First-principles data

Ti on Hf's site near the interface of monoclinic HfO2(001) on amorphous SiO2, m-HfO2, 0.8 Å from interface 2, 7×O coordination
functional: DFT-r2SCAN
remark: one site in one model; shallow levels aren't counted
thermodynamically stable charge state at EF = E_VBM of monoclinic HfO2: 0.00 e
thermodynamically stable charge q with EF at EC of monoclinic HfO2: -1 e